Simulation summary

| crystal | system | theory | lattice constant a [Å] | lattice constant b [Å] | lattice constant c [Å] | mean distance from the doped site to its 6 nearest neighbours [Å] | change in volume per atom [%] |
|---|---|---|---|---|---|---|---|
| marcasite-type ruthenium dinitride | Ru-site Mo, sublattice concentration 1/8 | r2SCAN meta-GGA | 4.037 | 4.922 | 2.734 | 2.123 | 0.787 |